Within r²SCAN+rVV10 on rescaled r²SCAN geometries, a sulfur interstitial in Si2 Zr1 (space group Cmcm) (host Si forced off its site and replaced there by S, exposed to 1 bar H2S + 1 bar H2, compound formation suppressed) (remark: not checked against measurements) is found to have a log10 of the equilibrium concentration of dissolved S in atoms per host atom at 100 °C of -45.5, a log10 of the equilibrium concentration of dissolved S in atoms per host atom at 400 °C of -26.2 and a log10 of the equilibrium concentration of dissolved S in atoms per host atom at 800 °C of -17.0.